Computed values

Task: estimate the HLE17 result for rhombohedral PtAuBi2 (11-20) (#166) (film thickness 8.0 Å).
Answer: density of states within about 0.2 eV of the Fermi level 0.543 states/eV per atom

Q: What does MS1 give for rhombohedral Mg5Zn (#155)?
A: The density of states within about 0.2 eV of the Fermi level is 0.318 states/eV per atom.